Task: estimate the PBE0-D3(BJ)/SMD//B3LYP-D4 result for the aqueous cleavage of the Hf-O bond of HfF3-OSi(OH)3 (a cluster model of a silicate of Hf) by F⁻ (3 further explicit waters, etchant at 1 mol/L, a path on which the metal first binds the new group) (remark: this method missed its lab check; includes the metal's uptake of water; the metal may hold too few waters; forms with a further bridge, which can be much lower, were left out).
Answer: Gibbs energy of the reactant complex relative to the separated reactants (25 °C) -86.2 kJ/mol, Gibbs energy of the first transition state relative to the separated reactants (Hf-F forms, 25 °C) -45.9 kJ/mol, Gibbs energy of the first intermediate relative to the separated reactants (with the bond whole and a new group other than water on the metal, 25 °C) -107.8 kJ/mol, Gibbs energy of the second transition state relative to the separated reactants (2 H transfers, 25 °C) -77.4 kJ/mol, Gibbs energy of the second intermediate relative to the separated reactants (with the bond whole and a new group other than water on the metal, 25 °C) -81.8 kJ/mol and Gibbs energy of the product complex relative to the separated reactants (25 °C) -88.2 kJ/mol

Task: estimate the transition-state theory on r2SCAN-D4//PBE0-D3(BJ) result for the gas-phase reaction SiHMe3 + NH3 → SiMe3(NH2) + H2 (remark: not checked against measurements; the barrier from the reactants' complex may be much higher).
Answer: log10 of the rate per molecule in s⁻¹ under 100 Pa of the co-reactant (200 °C) -15.4, log10 of the rate per molecule in s⁻¹ under 100 Pa of the co-reactant (300 °C) -12.2 and log10 of the rate per molecule in s⁻¹ under 100 Pa of the co-reactant (400 °C) -9.9

Task: estimate the r2SCAN+rVV10 result for wurtzite AlN with Be on 12.5% of the cation sites and Ge on 12.5% of the cation sites (stress-free, one quasi-random Al36Be6Ge6N48 cell, single domain) (remark: not checked against measurements).
Answer: piezoelectric constant e33 1.27 C/m², piezoelectric constant e31 -0.50 C/m², piezoelectric constant e15 -0.27 C/m² and piezoelectric constant e31,f of a clamped film -0.84 C/m²

Task: estimate the transition-state theory on rev-vdW-DF2//r2SCAN+rVV10 (no better than guessing on published processes) result for the initial uptake of tetrakis(dimethylamido)zirconium with no inhibitor on bare Cu(111) versus methylated amorphous SiO2 (a model of SiOCH), with 2.8 Si-CH3 and 1.4 OH per nm² (precursor at 10 Pa) (remark: this method missed its lab check on sticking probabilities; first steps on ideal surfaces, not a film's selectivity; one patch of a glass that a learned potential made; the slab may have a lower form; this approach missed its lab check on selectivity; uptake on Cu(111) may be too high; uptake on SiOCH may be too high).
Answer: log10 of the uptake rate on Cu(111) over that on SiOCH (150 °C) -0.1, log10 of the uptake rate on Cu(111) over that on SiOCH (250 °C) -1.1 and log10 of the uptake rate on Cu(111) over that on SiOCH (350 °C) -2.2

Task: estimate the RPBE on rescaled r2SCAN geometries result for a free-standing 0.21 nm thick (0001) film of VSi2 [P6222] (1 atomic layer).
Answer: density of states at the Fermi level 0.853 states/(eV atom)

Task: estimate the r2SCAN result for an O atom (bonded to 1 In and 2 Zn; 1.83 Å from the defect) at an O vacancy (charge +2; the missing O was bonded to 2 In, 1 Ga and 1 Zn; nearest metals In at 2.4 Å, In at 2.5 Å, Zn at 2.5 Å, Ga at 2.9 Å and Ga at 3.4 Å) in a-InGaZnO4 model prepared by cooling at 3 K/ps (remark: such values missed their lab check; a learned potential made the glass).
Answer: quadrupole coupling C_Q of ¹⁷O 5.54 MHz and field-gradient asymmetry η 0.82

Q: What does harmonic transition-state theory on optB88-vdW//rev-vdW-DF2 give for the reaction SiH3OH* → SiH3* + OH* on Mo(321) (remark: the same calculation in rev-vdW-DF2 missed its lab check on barriers; it probably has a faster way to split)?
A: The log10 of the forward rate constant in s⁻¹ (200 °C) is 10.2, the log10 of the forward rate constant in s⁻¹ (300 °C) is 10.7, the log10 of the forward rate constant in s⁻¹ (400 °C) is 11.0, the log10 of the backward rate constant in s⁻¹ (300 °C, per site at unit coverages) is -0.3 and the log10 of the reaction probability per collision from the gas (300 °C) is 0.0.

Task: estimate the HSE06 at r2SCAN's lattice result for a titanium–nitrogen defect pair (Ti_Si–N_i) in 4H-carborundum (4H structure, net charge -1, Cs-symmetric geometry).
Answer: bond length N-C (at the defect) 1.375 Å

Task: estimate the r2SCAN result for Ru on the Cu site at the (101)[010] symmetric tilt grain boundary in θ-CuAl2 (substitutional at a Cu site 2.0 Å from the GB plane, one solute per 0.92 nm²) (remark: not checked against measurements; a lower structure of the clean boundary exists).
Answer: segregation energy from a substitutional site in bulk CuAl2 (negative if bound) -0.27 eV

Task: estimate the LAK on r2SCAN geometries result for an O atom (bonded to 2 In and 2 Zn; 3.04 Å from the defect) at an O vacancy (charge 0; the missing O was bonded to 3 In and 1 Zn; nearest metals In at 1.5 Å, Zn at 1.8 Å, In at 2.3 Å, In at 2.9 Å and Zn at 3.3 Å) in non-crystalline In–Ga–Zn oxide with [In]:[Ga]:[Zn] = 5:1:6 (remark: such values missed their lab check; a learned potential made the glass).
Answer: quadrupole coupling C_Q of ¹⁷O -1.77 MHz

Task: estimate the r2SCAN-D4//ωB97X-D3(BJ) result for dissociative electron capture by gaseous BCl2(NH3) to form the BCl2⁻ anion and neutral NH3 (remark: not checked against measurements).
Answer: thermochemical threshold energy at 0 K 0.01 eV

Q: What does r2SCAN on PBEsol geometries give for non-crystalline Re2Al (liquid-quenched) (remark: not fully relaxed; a learned potential made the glass)?
A: The rough share of the projected density of states at the Fermi level (on Re) is 97 % and the rough share of the projected density of states at the Fermi level (on Al) is 3 %.

Task: estimate the HSE06+D3(BJ)//r2SCAN+rVV10 result for a 4-atom Sn cluster on bare MgO(100) (lowest form found, unreacted with the surface) (remark: the same calculation in r2SCAN+rVV10 missed its lab check; the program warned about an electronic state; the flat form isn't level).
Answer: binding energy per atom against isolated adatoms (positive if bound) 1.30 eV

Task: estimate the PBEsol result for polar orthorhombic (Pca21) Hf0.5Zr0.5O2 ((111) film at -1% biaxial strain, one quasi-random Hf16Zr16O64 cell, uniform polarization reversal with the polar and spacer layers swapping roles) (remark: not checked against measurements).
Answer: switching barrier 56.7 meV per formula unit and spontaneous polarization (half the charge switched along c) 56.4 μC/cm²

Q: What does PBEsol ΔSCF on r2SCAN+rVV10 geometries give for a Cl atom (bonded to Si and Co of the surface) of reacted SiH3Cl (split into SiH3 (on Co and Si) and Cl (on Co and Si)) on clean Si-Co-Si trilayer-terminated CoSi2(111) (adsorbed at an areal density of 0.91/nm²) (remark: its lab check passed, but had no case like this; other products may be lower)?
A: The core-level Cl 2p3/2 binding energy (from the Fermi level, calibrated to one measured line) is 198.88 eV.

Q: What does rev-vdW-DF2 give for RuO2 adsorbed on Ru(0001) precovered with 15.7 Si per nm² (1.02 nm² cell) (remark: the layer is metastable)?
A: The net Bader charge on the adsorbate is -2.97 e, the work function change on adsorption is -0.01 eV and the highest harmonic wavenumber of the adsorbate is 716 cm-1.

Task: estimate the optB88-vdW//rev-vdW-DF2 result for the loss of one O atom from adsorbed HCHO to the Ir(111) surface, leaving CH2* and O* (remark: not checked against measurements).
Answer: reaction energy (each species adsorbed separately) -0.15 eV

Task: estimate the r2SCAN result for hexagonal wurtzite AlN containing scandium on 50% of cation sites, arranged as whole columns along [0001] (homogeneous ferroelectric switching via the layered hexagonal (h-BN-like) state, Al24Sc24N48 supercell, zero external stress) (remark: not checked against measurements).
Answer: switching barrier 50.1 meV per formula unit and energy of the reversed state relative to the start, with the dopants left in place -0.1 meV per formula unit

Q: What does scalar-relativistic PBE0 give for a single gas-phase pair of neutral Xe and Pb atoms (lowest-energy electronic solution found, head-on encounter, energy as ECM) (remark: not checked against measurements; lacks spin-orbit coupling, which matters here)?
A: The distance of closest approach (at 1 eV) is 2.596 Å, the distance of closest approach (at 3 eV) is 2.332 Å, the distance of closest approach (at 10 eV) is 2.000 Å, the distance of closest approach (at 30 eV) is 1.679 Å and the distance of closest approach (at 100 eV) is 1.338 Å.

Task: estimate the ωB97M-V//ωB97X-D3(BJ) result for gaseous Mo(EtCp)2H⁻ (anion of: bis(ethylcyclopentadienyl)hydridomolybdenum).
Answer: ground-state spin multiplicity 1

Q: What does HSE06 on r2SCAN geometries give for an O atom (bonded to 3 In and 1 Ga at 1.98 to 2.45 Å) in non-crystalline In–Ga–Zn oxide with [In]:[Ga]:[Zn] = 3:1:1 (pristine, quenched model 2) (remark: such values missed their lab check; a learned potential made the glass)?
A: The quadrupole coupling C_Q of ¹⁷O is -1.65 MHz.

Q: What does rev-vdW-DF2 give for CH2CHCH2* + O* → CH2CHCH* + OH* on Co(0001) (remark: this method missed its lab check)?
A: The activation barrier from the separately adsorbed reactants is 1.13 eV.

Task: estimate the RPBE on r2SCAN+rVV10 geometries result for Nb adatom on free-standing graphene with a divacancy having 4 edge C atoms substituted by O (remark: the same calculation in r2SCAN+rVV10 missed its lab check).
Answer: energy relative to the free atom (at the transition state for passing through) -2.41 eV and energy relative to an adatom on the pristine sheet (at the transition state for passing through) -1.68 eV

Task: estimate the LDA result for the polar Pca2₁ phase of Hf0.5Zr0.5O2 with 3.12 cat.% Pb and compensating vacancies on 1.56% of O sites (cell and ions relaxed to zero stress, single Zr16Hf15PbO63 SQS cell, single-domain state, 1 along the long axis, 3 along P measured from the fluorite phase) (remark: not checked against measurements).
Answer: elastic constant C44 87 GPa, elastic constant C55 91 GPa and elastic constant C66 124 GPa